With ωB97M-V//ωB97X-D3(BJ), we obtain for the reaction SiO(OH)2⁺(g) → SiO(OH)⁺(g) + OH(g) (remark: not checked against measurements) a 0 K dissociation energy of 4.15 eV.

Calculations on tetragonal (P42/nmc) HfO2 with Yb on 6.25% of the cation sites and compensating vacancies on 1.56% of the O sites (stress-free, one quasi-random Hf30Yb2O63 cell) with r2SCAN (remark: not checked against measurements; the tetragonal cell has distorted in this method) yield a shortest pseudocubic lattice parameter of 5.076 angstrom, a pseudocubic lattice parameter bpc, with apc ≤ bpc ≤ cpc of 5.097 angstrom and a longest edge of the pseudocubic cell of 5.182 angstrom.